DFT results

GGA-PBE predicts that ScNbO4 (space group P-4m2, tetragonal) (at 5 GPa) has a volume change of -2.871 %.
rev-vdW-DF2 predicts that WSnTe4 (space group P3m1, trigonal) (at 1.5 GPa) has a volume change of -4.217 %.
GGA-PBEsol predicts that NbRu (space group P4/mmm) (at 10 GPa) has a volume change of -3.561 %.
rev-vdW-DF2 gives PbSiCSn (space group P3m1, trigonal) (at 1.5 GPa) a volume change of -2.620 %.